Calculations on YPd2 in No. 63 with r2SCAN yield an average Bader volume of Y of 14.2 Å³ and an average Bader volume of Pd of 21.1 Å³.
Calculations on PbCuAsO4 in No. 2 with r2SCAN yield an average Bader volume of Pb of 23.5 Å³, an average Bader volume of Cu of 17.4 Å³, an average Bader volume of As of 7.5 Å³ and an average Bader volume of O of 14.7 Å³.
Calculations on TmRh2Si2 in No. 139 with r2SCAN yield an average Bader volume of Tm of 14.7 Å³, an average Bader volume of Rh of 18.6 Å³ and an average Bader volume of Si of 13.8 Å³.
Calculations on LaCr4Al8 in I4/mmm with r2SCAN yield an average Bader volume of La of 21.8 Å³, an average Bader volume of Cr of 16.5 Å³ and an average Bader volume of Al of 16.4 Å³.
With r2SCAN, we obtain for Sc2CoPt in No. 123 an average Bader volume of Sc of 10.4 Å³, an average Bader volume of Co of 20.5 Å³ and an average Bader volume of Pt of 25.3 Å³.
Calculations on (O2)Mn2F9 in No. 15 with r2SCAN+U+rVV10 yield an average Bader volume of Mn of 6.3 Å³, an average Bader volume of O of 10.7 Å³ and an average Bader volume of F of 13.5 Å³.
With r2SCAN, we obtain for Y2Rh5GeB2 in P4/mbm an average Bader volume of Y of 12.8 Å³, an average Bader volume of Rh of 16.8 Å³, an average Bader volume of Ge of 15.4 Å³ and an average Bader volume of B of 8.2 Å³.
With r2SCAN+rVV10, we obtain for PNF2 in No. 36 an average Bader volume of P of 3.0 Å³, an average Bader volume of N of 18.5 Å³ and an average Bader volume of F of 15.7 Å³.
With r2SCAN, we obtain for Rb3TlO3 in No. 14 an average Bader volume of Rb of 27.1 Å³, an average Bader volume of Tl of 21.3 Å³ and an average Bader volume of O of 19.3 Å³.
With r2SCAN+rVV10, we obtain for K3Nd(C2O4)3·3H2O in No. 2 an average Bader volume of K of 19.6 Å³, an average Bader volume of Nd of 15.5 Å³, an average Bader volume of H of 1.9 Å³, an average Bader volume of C of 5.0 Å³ and an average Bader volume of O of 16.6 Å³.
With r2SCAN, we obtain for Ba5Pt2In in No. 71 an average Bader volume of Ba of 33.7 Å³, an average Bader volume of Pt of 41.3 Å³ and an average Bader volume of In of 63.6 Å³.
Calculations on Sn2AsS in No. 166 with r2SCAN yield an average Bader volume of Sn of 21.8 Å³, an average Bader volume of As of 26.4 Å³ and an average Bader volume of S of 25.6 Å³.